Simulation summary

rev-vdW-DF2 run on TiSiSe2 (Pmm2), on the lattice of TiSiS2 finished: mean distance to the nearest neighbour = 2.519 Å, mean distance from the Se site to its first shell of neighbours = 2.534 Å
r²SCAN run on scandium gallium aluminum selenide ScGaAl2Se6 (No. 146) finished: density = 4.903 g/cm³, mean distance to the nearest neighbour = 2.545 Å, lattice constant a = 6.536 Å, lattice constant c = 17.64 Å, mean distance from the Se site to its 4 nearest neighbours = 2.613 Å
CHGNet 0.3.0 (machine-learned potential) run on ordered Sn0.125Si0.875 (No. 38), under biaxial strain of +2% in the (001) plane (remark: without LO-TO splitting) finished: highest zone-center phonon frequency = 357 cm⁻¹
r²SCAN run on titanium tungsten germanide Ti2WGe6 (No. 21), under biaxial strain of +1.5% in the (001) plane finished: longest distance from W to its first shell of neighbours = 2.878 Å, strain normal to the (001) plane = -0.509 %
r²SCAN run on titanium niobium carbide TiNbC2 (No. 123) finished: elastic constant C13 = 119.5 GPa, elastic constant C33 = 644.0 GPa, elastic constant C44 = 201.2 GPa, Poisson's ratio (Hill average) = 0.198, longitudinal speed of sound in a polycrystal = 9.556 km/s, transverse speed of sound in a polycrystal = 5.862 km/s
GGA-PBEsol run on lead(II) selenate (PbSeO4) (No. 15) finished: formation energy = -0.93 eV per atom [experimental value: PbSeO4 (P21/c): formation enthalpy -609.2 kJ/mol (298 K)]
GGA-PBEsol run on hexagonal-diamond Ge (P63/mmc), -2.4% biaxial strain in the (10-10) plane, other dimensions held (remark: doubtful: the k-mesh, or the interpolation on it, may be too coarse) finished: lowest optical phonon at the zone centre (negative if imaginary) = 38.89 cm⁻¹
CHGNet 0.3.0 (machine-learned potential) run on Zr4Al3 intermetallic (No. 191), under biaxial strain of -1.2% in the (0001) plane finished: volume = 19.7 Å³ per atom
Tersoff (force field) run on wurtzite gallium monoarsenide (No. 186), under biaxial strain of -1.5% in the (0001) plane finished: energy relative to the unstrained cell = 4.500 meV/atom, mean in-plane stress, positive in tension = -2.165 GPa
MS2 run on B3P2As (P3m1) finished: theoretical band gap = 1.46 eV
GGA-PBE run on gallium tantalum selenide GaTaSe4 (No. 65) finished: volume = 24.7 Å³ per atom
DFT-LDA run on AgSn intermetallic (No. 156) finished: mean Fermi velocity = 10.81 10⁵ m/s
GGA-PBE run on TiSi2O6 (No. 5), uniaxially strained by -2.4% along [010] finished: hole mass (harmonic mean over directions) = 2.696 m_e, energy relative to the unstrained cell = 1.822 meV/atom, uniaxial stress, positive in tension = -1.227 GPa
GGA-PBEsol run on Cs2SnBrI5 (No. 107), under biaxial strain of +2.4% in the (001) plane finished: strain normal to the (001) plane = -2.680 %
HSE06@PBE run on ordered Hf0.5Zr0.5O2 (No. 7), uniaxially strained by -2% along [010] finished: theoretical smallest direct gap = 6.135 eV
GGA-PBEsol run on Nb4AsP3 (Pmm2), -0.75% uniaxial strain along [010] (remark: doubtful) finished: density of states within about 0.2 eV of the Fermi level = 0.132 states/eV per atom